First-principles data

bond scission of adsorbed CF3 that gives CF2* and F* on iridium (211) by optB88-vdW//rev-vdW-DF2 (remark: the same calculation in rev-vdW-DF2 missed its lab check) → activation barrier relative to the adsorbed reactant 0.05 eV
reaction Al(acac)(CH3)* → Al(CH3)* + acac* on Cu(111), acac: acetylacetonate by optB88-vdW//rev-vdW-DF2 (remark: the same calculation in rev-vdW-DF2 missed its lab check) → activation barrier relative to the adsorbed reactant 2.05 eV
reaction Ti(CH3CH(CH3)O)* → Ti(CH3C(CH3)O)* + H* on Si-terminated C49-TiSi2(021) (axes a < c < b) by RPBE//rev-vdW-DF2 (remark: the barrier may be too low, as DFT didn't follow the whole path) → activation barrier relative to the adsorbed reactant 1.23 eV
dissociation of adsorbed CH3C to adsorbed CH3 and C on the Ru/Si termination of CsCl-type RuSi(110) by r2SCAN+rVV10//rev-vdW-DF2 (remark: the same calculation in rev-vdW-DF2 missed its lab check) → activation barrier relative to the adsorbed reactant 1.81 eV
the reaction Ta(CH3O)3(NH3)* → Ta(CH3O)2(NH3)* + CH3O* on N-terminated ε-TaN(10-11) by rev-vdW-DF2 (remark: this method missed its lab check) → activation barrier relative to the adsorbed reactant 0.49 eV
ligand dissociation step Al[MeC(NiPr)2](C2H5)2* → Al(C2H5)2* + MeC(NiPr)2* on the Al/Co-terminated (110) facet of CoAl, iPr-amd: N,N'-diisopropylacetamidinate by r2SCAN+rVV10//rev-vdW-DF2 (remark: the same calculation in rev-vdW-DF2 missed its lab check; the slab's lower magnetic state isn't used) → activation barrier relative to the adsorbed reactant 0.06 eV, saddle-point energy with respect to the gaseous reactant -1.61 eV
formation of Mo(C6H6)(NH2)* and H* from Mo(C6H6)(NH3)* on the Mo/N-terminated β-Mo2N(001) slab by rev-vdW-DF2 (remark: this method missed its lab check; close to its periodic image, so may depend on the cell's size) → activation barrier relative to the adsorbed reactant 0.91 eV
bond scission of adsorbed Al(CH3)3F that gives Al(CH3)3* and F* on molybdenum (321) by rev-vdW-DF2 (remark: this method missed its lab check; a bond is so stretched that an adsorbate may be little more than its pieces; only an estimate, as no saddle converged) → activation barrier relative to the adsorbed reactant 0.40 eV
the reaction cyclo[C(CCHO)CCHCHCH]* → cyclo[C(CCO)CCHCHCH]* + H* on Rh(211) by rev-vdW-DF2 (remark: this method missed its lab check) → activation barrier relative to the adsorbed reactant 0.70 eV
Al(C2H5)3_ads → Al(C2H5)2_ads + C2H5_ads on the Al/Sc-terminated (111) face of Al3Sc (areal density of preadsorbed Sc = 10.3 nm⁻²), 1.16 nm² cell by optB88-vdW//rev-vdW-DF2 (remark: the same calculation in rev-vdW-DF2 missed its lab check on clean surfaces' barriers; the surface itself rearranges; the saddle has no imaginary mode on a rigid slab; the program warned about an electronic state) → activation barrier relative to the adsorbed reactant 0.64 eV
reaction Ru(tmm)(CO)3* → Ru(tmm)(CO)2* + CO* on Ru(0001) precovered with 1.9 tmm per nm², 1.59 nm² cell, tmm: trimethylenemethane by optB88-vdW//rev-vdW-DF2 (remark: the same calculation in rev-vdW-DF2 missed its lab check on clean surfaces' barriers) → activation barrier relative to the adsorbed reactant 0.09 eV, saddle-point energy with respect to the gaseous reactant -2.94 eV
reaction SiBr* → Br* + Si* on Mo/Si-terminated tetragonal MoSi2(110) by RPBE//rev-vdW-DF2 → activation barrier relative to the adsorbed reactant 0.06 eV
bond scission of adsorbed CH3C(C)CH3 that gives CH3C(C)CH2* and H* on tungsten (110) by RPBE//rev-vdW-DF2 → activation barrier relative to the adsorbed reactant 0.63 eV
dissociation of adsorbed CH2CHCH2 into adsorbed CH2CCH2 and an adsorbed H atom on Ni-terminated δ-Ni2Si(100) (axes b < a < c) by RPBE//rev-vdW-DF2 → activation barrier relative to the adsorbed reactant 1.43 eV
dissociation of cyclic CH(SiI)CHCHCHCH* into (Cp)* + SiI* on Si-terminated TaSi2(10-12) by optB88-vdW//rev-vdW-DF2 (remark: the same calculation in rev-vdW-DF2 missed its lab check; only an estimate, as no saddle converged) → activation barrier relative to the adsorbed reactant 0.61 eV
bond-breaking step that turns adsorbed HCHO into adsorbed HCO plus hydrogen adatom on Co/Si-terminated CoSi2(110) by RPBE//rev-vdW-DF2 → activation barrier relative to the adsorbed reactant 0.96 eV, saddle-point energy with respect to the gaseous reactant -0.37 eV
AlH(N(CH3)3)* decomposition to AlH* and N(CH3)3* on the aluminum-terminated (110) surface of Al3Ta by r2SCAN+rVV10//rev-vdW-DF2 (remark: the same calculation in rev-vdW-DF2 missed its lab check) → activation barrier relative to the adsorbed reactant 0.84 eV
*Ti(C2H5)Cl3 → *Ti(C2H4)Cl3 + *H on Al3Ti(110) (Al-terminated) by rev-vdW-DF2 (remark: this method missed its lab check; the program warned about an electronic state; further bonds break past the saddle) → activation barrier relative to the adsorbed reactant 0.91 eV
reaction Al(N(CH3)2)(acac)* → Al(acac)* + N(CH3)2* on Al-terminated θ-CuAl2(001), acac: acetylacetonate by r2SCAN+rVV10//rev-vdW-DF2 (remark: the same calculation in rev-vdW-DF2 missed its lab check) → activation barrier relative to the adsorbed reactant 1.01 eV
reaction Ni(acac)2* → Ni(CH3C(O)CC(CH3)O)(acac)* + H* on Al/Ni-terminated NiAl(110) precovered with 1.2 acac per nm², 1.64 nm² cell, acac: acetylacetonate by RPBE//rev-vdW-DF2 (remark: the reactant is unbound in this method, so this means little) → activation barrier relative to the adsorbed reactant 1.71 eV
reaction Ni(EtCp)2* → Ni(cyclo[C(CHCH3)CHCHCHCH])(EtCp)* + H* on Ni/Si-terminated NiSi(111) by optB88-vdW//rev-vdW-DF2 (remark: the same calculation in rev-vdW-DF2 missed its lab check) → activation barrier relative to the adsorbed reactant 0.94 eV, saddle-point energy with respect to the gaseous reactant -1.27 eV
reaction Al(Me-amd)(CH3)* → Al(Me-amd)* + CH3* on Co(0001), Me-amd: N,N'-dimethylacetamidinate by r2SCAN+rVV10//rev-vdW-DF2 (remark: the same calculation in rev-vdW-DF2 missed its lab check) → activation barrier relative to the adsorbed reactant 1.84 eV
*SiHBr2 → *SiBr2 + *H on Mo3Si(110) (Si-terminated) by RPBE//rev-vdW-DF2 → activation barrier relative to the adsorbed reactant 0.21 eV
*CHNH2 → *CHNH + *H on NiSi2(111) (Si-terminated) by optB88-vdW//rev-vdW-DF2 (remark: the same calculation in rev-vdW-DF2 missed its lab check) → activation barrier relative to the adsorbed reactant 0.72 eV